Crystal, Symmetry, System, Functional, Specific surface energy [J m-2], observed
keatite (SiO2), P4_32_12, (211)-oriented surface, r2SCAN, 2.0, SiO2 (amorphous): mean surface energy = 0.27 J/m² (surface enthalpy)